Simulation summary

DD-r²SCANH with spin-orbit coupling run on BeAl2Se4 in P-42m finished: computed electronic band gap = 3.71 eV